First-principles data

Formula  Symmetry  Case  Theory  Remark  Result
ordered Sn0.375Si0.625  R3m, rhombohedral  point defect Sb_{Si} (site 4 of 5), (0001)-oriented, in-plane biaxial strain of +1.6%, 1 of 20 sites doped  PBEsol  doubtful: it includes the strain energy of another functional's geometry  ΔE_sub 0.32 eV
ordered PdSn0.5Ge0.5  Pmn21, orthorhombic  -  PET-MAD-S 1.6 (machine-learned potential)  -  wavenumber of the lowest-lying optical phonon at the Brillouin zone centre (negative if imaginary) 76.90 cm-1